compound & space group & case & method & result \\
\hline
B1 strontium telluride & - & - & perturbation theory (r²SCAN) & ε∞ used in AMSET 5.4 \\
Sc3CdC (scandium cadmium carbide) & Pm-3m & (210) facet & r2SCAN meta-GGA & surface energy 1.7 J/m² \\
ordered ZnZr0.5Ti0.5N2 & Pmc2_1 & - & r2SCAN meta-GGA & εs 14 \\
ruthenium tetraphosphide & C2/c & (130) facet & r2SCAN meta-GGA & surface energy 1.2 J/m² \\
Ba3Ru4O12 (barium ruthenium oxide) & Im-3m & double counting: following, bands: r2scan, kelvin: 600 & r²SCAN+DMFT at 600 K & relative change in resistivity for a tenfold reduction in the assumed scattering rate 25 %; paramagnetic DMFT electronic thermal conductivity at 600 K 8.1 W/(m·K) \\
BaGaP2N5 & P2_12_12_1 & - & r²SCAN+rVV10 & modulus of rigidity 77 GPa; E 201 GPa \\
Ti2Sn6Ge2O5 & P2_1 & - & r2SCAN meta-GGA & V/N 22 Å^3/atom \\
Zr8C3O2 & C2/m & - & r2SCAN meta-GGA & resistivity ρ at 300 K 90 μΩ-cm \\
ferric vanadate & P-1 & - & r²SCAN+U & formation energy per atom -2.0 eV atom⁻¹ \\
BaAl3 intermetallic & Cmcm & spin-orbit: if heavy & isotropic Eliashberg theory in r²SCAN & isotropic Eliashberg Tc 0.7 K \\
LaTiN2 (lanthanum titanium nitride) & Pnma & wavelength: 5000, thickness: 10 & r2SCAN meta-GGA & b* -1; chroma in the L*a*b* color space 2; solar-weighted absorptance of a planar surface 63 %; T_vis (daylight, 10 nm thick film) 56 %; spectral bandwidth of optical hyperbolicity 0.00 eV; reflectance contrast between polarisations at 5000 nm 16 points \\
ZnBe4(CN2)5 & I-4 & - & r²SCANh & formation energy per atom -0.5 eV atom⁻¹ \\
Pd2Pt8As3Se5 & P1 & - & DFT (PBEsol) & smallest principal value of the phonon-limited resistivity tensor at 300 K 31.89 μΩ-cm; resistivity anisotropy ρ_max/ρ_min 2.36; phonon contribution to the electrical resistivity at 77 K (Ziman formula) 7.38 μΩ-cm; phonon-limited temperature coefficient of resistivity α (300 K) 0.355 % per K; Drude scattering time τ at 300 K 14.9 fs; plasma frequency (PBEsol) 2.83 eV \\
Nb2O3F3 & Cm & - & r²SCAN+rVV10 & crystallographic density Dx 3.77 g/cm³; formation energy ΔEcp relative to the most competing phases 125 meV per atom; cohesion energy 6.12 eV atom⁻¹ \\
pyrite iron diselenide & - & (111) facet, spin-restricted & DFT-LDA & surface energy 1.4 J/m² \\
LaAcO2Te & Pmmn & (021) facet & r²SCAN+rVV10 & surface energy 0.9 J/m² \\